Calculated properties

Within r2SCAN+rVV10, one Li atom on free-standing pristine monolayer 1T-HfSe2 (where it lands) (remark: the spin state depends on the k-mesh) is found to have a Hirshfeld magnetic moment of Li of 0.00 μ_B and a spin moment of the whole cell (N↑ − N↓) of 1 μ_B.
Within r2SCAN+rVV10, single Li atom on freestanding pristine monolayer PtSe2 in the 1T phase (in its adsorbed configuration) (remark: the spin state depends on the k-mesh) is found to have a Hirshfeld magnetic moment of Li of 0.04 μ_B and a spin moment of the whole cell (N↑ − N↓) of 1 μ_B.
one Li atom on free-standing monolayer 1H-MoS2 with O in place of both S atoms of one column (where it lands) was studied in r2SCAN+rVV10 (remark: the spin state depends on the k-mesh), where its Hirshfeld magnetic moment of Li equals 0.00 μ_B and its spin moment of the whole cell (N↑ − N↓) equals 1 μ_B.